First-principles data

Q: What does PET-OMAD-S (machine-learned potential) give for Sn6Si3Ge (Imm2)?
A: The enthalpy of formation is 0.11 eV per atom.

Task: estimate the r2SCAN meta-GGA result for Au on the Mg site in tetragonal Mg$_{2}$O$_{4}$Zr (I4$_{1}$/amd) (1 in 8).
Answer: substitutional energy 7.77 eV

Task: estimate the DFT (PBEsol) result for Cs2KTiF6 (Fm-3m).
Answer: DOS within ~0.4 eV of E$_{F}$ 0.420 states/eV per atom, spin polarisation of the electronic states near the Fermi level 99.59 % and largest atomic spin magnetic moment 0.759 Bohr magnetons

Task: estimate the HSEsol result for the (100) facet of tetragonal CdNa$_{2}$Se$_{4}$Si (I$\bar{4}$) (6.7 Å film).
Answer: theoretical lowest direct bandgap 2.887 eV